Computed values

Crystal	Space group	Case	Functional	Energy ħω of the lower of the two Ar modes transverse to the diffusion path (frozen lattice) [meV]	Vibrational quantum of Ar for the higher of two modes orthogonal to the reaction coordinate (rigid host) [meV]
Ni₃Si	Pm3̄m	interstitial argon diffusion, kick-out geometry at rest (Ar replaces Si, which is ejected), at the highest saddle point of 3D diffusion, nearest neighbours 9 Ni + 4 Si, Ni host atoms relaxed off their sites	DFT-r2SCAN	27	30